Simulation summary

Li2Mg (space group I4/mmm, no. 139) by DFT (LDA) → formation energy per atom -0.05 eV atom⁻¹
Ge2SeTe (space group P2_1/m, no. 11), two-dimensional (2D) nanosheet, thickness 1 layer by DFT (LDA) → formation energy per atom -0.08 eV atom⁻¹
Zr2VC3 (space group Immm) by PET-OMat-S (machine-learned potential) → formation energy per atom -0.65 eV atom⁻¹
Ga2TeSe (space group Cm), sheet, 1 layer by PBE+D3 (remark: doubtful: it includes the strain energy of another functional's geometry) → formation energy per atom -0.33 eV atom⁻¹
Hf3ZrCN (space group Amm2, no. 38) by DFT-PBEsol → formation energy per atom -1.05 eV atom⁻¹
Sn3MoO8 (space group Immm, no. 71) by LAK (remark: doubtful: it includes the strain energy of another functional's geometry) → formation energy per atom -1.99 eV atom⁻¹
Pt2SSe3 (space group C2/m, no. 12), two-dimensional (2D) nanosheet, thickness 1 layer by PET-MAD-S 1.6 (machine-learned potential) (remark: doubtful: it includes the strain energy of another functional's geometry) → formation energy per atom -0.44 eV atom⁻¹
akimotoite (MgSiO3) (space group R-3, no. 148) by MACE-MPA-0 (machine-learned potential) → formation energy per atom -2.86 eV atom⁻¹; vs experiment: formation enthalpy -1509 kJ/mol (akimotoite, 298 K)
SrCaZnN2 (space group Cmcm) by DFT (r2SCAN) (remark: doubtful: it includes the strain energy of another functional's geometry) → formation energy per atom -0.79 eV atom⁻¹
beta-Sn3N4 (space group P63/m) by r2SCAN+D3(BJ)+SOC (remark: doubtful: it includes the strain energy of another functional's geometry) → formation energy per atom 0.17 eV atom⁻¹
Ba3SrSn4O12 (space group P-42m, no. 111) by PW91 (remark: doubtful: it includes the strain energy of another functional's geometry) → formation energy per atom -2.31 eV atom⁻¹
FeCoNi (space group I4mm, no. 107) by DFT-PBEsol → formation energy per atom 0.01 eV atom⁻¹
ZrSnGe2O8 (space group P-1, no. 2) by MACE-MPA-0 (machine-learned potential) → formation energy per atom -2.10 eV atom⁻¹
Li2Ga2TeSe3 (space group Fmm2, no. 42) by DFT-PBEsol → formation energy per atom -0.78 eV atom⁻¹
SiGe2N4 (space group P21/m) by PBE+D3 (remark: doubtful: it includes the strain energy of another functional's geometry) → formation energy per atom -0.41 eV atom⁻¹
WMoGe2Si2 (space group Cmmm, no. 65) by DFT-PBE → formation energy per atom -0.19 eV atom⁻¹